Simulation summary

crystal & symmetry & case & functional & remark & result \\
\hline
HfO2/SiO2 on Si0.5Ge0.5(001) pseudomorphically strained to Si & - & Hf atom (bonded to 6 O at 1.95 to 2.48 Å; 0.8 Å into the amorphous SiO2 from the SiO2/HfO2 interface nearest the channel's lower face) in a stack & r2SCAN ΔSCF on HSE06 geometries & atoms' shifts narrowly missed their lab check; one small model of the interface; the alloy is an ordered stand-in; a final state kept from drawing electrons into an empty level; the frozen core made Hf's shifts 21% too large in test molecules; includes this model's interface dipole & Hf 4f binding energy shift relative to the average inside the amorphous HfO2 0.46 eV \\
a-HfO2 on monolayer WSe2 & - & Hf atom (bonded to 6 O at 1.96 to 2.23 Å; 4.9 Å from the defect's centre; 2.9 Å into the amorphous HfO2 from the interface) at interstitial H (charge +1; 1.7 Å into the amorphous HfO2 from the interface) in a stack & PBEsol ΔSCF on HSE06+D3(BJ) geometries & atoms' shifts narrowly missed their lab check; one small model of the interface; includes a wider rearrangement of the stack; the frozen core made Hf's shifts 21% too large in test molecules & ΔBE(Hf 4f) vs. the interior mean of defect-free amorphous HfO2 0.18 eV; ΔE_init(Hf 4f) relative to the mean binding energy inside defect-free a-HfO2 0.18 eV; screening contribution to the Hf 4f binding-energy shift with respect to the average inside the a-HfO2 without the defect 0.00 eV \\
orthorhombic Hf0.5Zr0.5O2(100) on amorphous SiO2 & - & Hf atom (bonded to 6 O at 1.99 to 2.31 Å; 5.5 Å from the defect's centre; 1.4 Å into the orthorhombic Hf0.5Zr0.5O2 from the interface) at an O vacancy with added 2 H (charge +4; 0.4 Å into the amorphous SiO2 from the interface) in a stack & PBEsol ΔSCF on HSE06 geometries & atoms' shifts narrowly missed their lab check; one small model of the interface; the alloy is an ordered stand-in; the passivant doesn't stay bonded at the defect; the frozen core made Hf's shifts 21% too large in test molecules & Hf 4f core-level shift relative to the same atom in the defect-free structure 0.85 eV; ΔE_B^initial(Hf 4f) vs. the same atom without the defect 0.90 eV; core-hole screening contribution to the Hf 4f shift with respect to the same atom in the absence of the defect -0.05 eV \\
HfSiO4 & I41/amd & P on Si's site next to a vacancy of O, charge -1, atom: Hf with 7 O at 1.99 to 2.36 Å, 2.3 Å from the defect & r2SCAN ΔSCF & such values missed their lab check, which had only other elements; the frozen core may make Hf's shifts 10 to 20% too large & binding-energy shift of the Hf 4f photoemission peak from its position in the defect-free material -0.97 eV; Hf 4f BE shift due to initial-state effects, relative to the perfect lattice -0.72 eV; core-hole screening component of the hafnium 4f XPS chemical shift vs. the defect-free crystal -0.25 eV \\
HfZrO4 & Pc & La on Zr's site next to N on O's site, polar orthorhombic phase, Hf and Zr in alternate (001) planes, charge +2, on the O site with 2 Hf at 2.04 to 2.13 Å and 1 Zr at 2.17 Å, atom: Hf with 6 O at 2.08 to 2.22 Å and 1 N at 2.28 Å, 2.2 Å from the defect & PBEsol ΔSCF on r2SCAN geometries & such values missed their lab check, which had only other elements; the frozen core may make Hf's shifts 10 to 20% too large & binding-energy shift of the Hf 4f photoemission peak from its position in the defect-free material 0.19 eV \\
HfO2 on SiO2/Si(001) & - & Hf atom (bonded to 5 O at 1.98 to 2.29 Å; 2.1 Å from the defect's centre; 1.2 Å into the amorphous HfO2 from the SiO2/HfO2 interface nearest the channel's upper face) at an O vacancy (charge 0; 2.7 Å into the amorphous HfO2 from the SiO2/HfO2 interface nearest the channel's upper face) in a stack & r2SCAN ΔSCF on HSE06 geometries & atoms' shifts narrowly missed their lab check; one small model of the interface; a final state kept from drawing electrons into an empty level; the frozen core made Hf's shifts 21% too large in test molecules & ΔBE(Hf 4f) vs. the interior mean of defect-free amorphous HfO2 -0.83 eV \\
Hf0.5Zr0.5O2 on SiO2/Si(001) & - & Hf atom (bonded to 1 H at 2.00 Å and 6 O at 2.06 to 2.28 Å; bonded to the added H; 4.8 Å into the amorphous Hf0.5Zr0.5O2 from the SiO2/Hf0.5Zr0.5O2 interface nearest the channel's upper face) at interstitial H (charge -1; 4.4 Å into the amorphous Hf0.5Zr0.5O2 from the SiO2/Hf0.5Zr0.5O2 interface nearest the channel's lower face) in a stack & PBEsol ΔSCF on HSE06 geometries & atoms' shifts narrowly missed their lab check; one small model of the interface; includes a wider rearrangement of the stack; a final state kept from drawing electrons into an empty level; the frozen core made Hf's shifts 21% too large in test molecules; not converged with the cell's size & ΔBE(Hf 4f) vs. the interior mean of defect-free amorphous Hf0.5Zr0.5O2 -0.13 eV; ΔE_init(Hf 4f) relative to the mean binding energy inside defect-free a-Hf0.5Zr0.5O2 -0.05 eV \\
Si(001)–HfO2 interface & - & Hf atom (bonded to 6 O at 2.00 to 2.31 Å and 1 F at 2.66 Å; bonded to the added F; 3.1 Å into the amorphous HfO2 from the interface) at an O vacancy with added F (charge +1; 0.5 Å into the amorphous HfO2 from the interface) in a stack & r2SCAN ΔSCF on HSE06 geometries & atoms' shifts narrowly missed their lab check; one small model of the interface; a final state kept from drawing electrons into an empty level; the frozen core made Hf's shifts 21% too large in test molecules & Hf 4f core-level shift relative to the same atom in the defect-free structure 0.12 eV \\
β-Ga2O3 & No. 12 & oxygen self-interstitial adjacent to a hafnium-for-gallium substitution (O_i–Hf_Ga), charge +1, on the Ga site with 6 O at 1.94 to 2.07 Å and the O site with 3 Ga at 1.84 to 1.94 Å, atom: Hf with 7 O at 2.03 to 2.18 Å, part of the defect & HSE06 ΔSCF on r2SCAN geometries & such values missed their lab check, which had only other elements; the frozen core may make Hf's shifts 10 to 20% too large & Hf 4f BE shift referenced to the hafnium-on-gallium defect with charge +1 0.00 eV \\
Ti3AlC(001)/m-HfO2(001)/Ti3AlC(001) stack & - & Hf atom (bonded to 1 H at 2.01 Å and 5 O at 2.04 to 2.37 Å; bonded to the added H; 2.9 Å into the monoclinic HfO2(001) from the electrode's outer plane) at H on O's site (1.6 Å into the monoclinic HfO2(001) from the electrode's outer plane) in a stack & r2SCAN ΔSCF & atoms' shifts narrowly missed their lab check; one small model of the interface; the stack's own moments are left out; without the defect, a final state screened by an electron from the metal, up to 1 eV under the poorly screened one; a final state screened by an electron from the metal, up to 1 eV under the poorly screened one; the frozen core made Hf's shifts 21% too large in test molecules & Hf 4f core-level shift relative to the same atom in the defect-free structure -0.62 eV \\
wurtzite AlN & - & hafnium-for-aluminum substitution adjacent to a germanium-for-aluminum substitution (Hf_Al–Ge_Al), charge 0, atom: Hf with 4 N at 2.00 to 2.11 Å, part of the defect & PBEsol ΔSCF on r2SCAN geometries & such values missed their lab check, which had only other elements; the frozen core may make Hf's shifts 10 to 20% too large & Hf 4f BE shift referenced to the hafnium-on-aluminum defect with charge +1 -0.92 eV \\
orthorhombic Hf0.5Zr0.5O2 sandwiched between two TiN(111) electrodes & - & Hf atom (bonded to 5 O at 2.05 to 2.42 Å and 1 Ti at 3.03 Å; 3.8 Å from the defect's centre; 2.7 Å into the orthorhombic Hf0.5Zr0.5O2 from the electrode's outer plane that the polarization points away from) at F on O's site (1.4 Å outside the electrode's outer plane that the polarization points away from) in a stack & r2SCAN ΔSCF & atoms' shifts narrowly missed their lab check; one small model of the interface; atoms move off their sites; the stack's own moments are left out; without the defect, a final state screened by an electron from the metal, up to 1 eV under the poorly screened one; a final state screened by an electron from the metal, up to 1 eV under the poorly screened one; the frozen core made Hf's shifts 21% too large in test molecules & Hf 4f core-level shift relative to the same atom in the defect-free structure -0.26 eV \\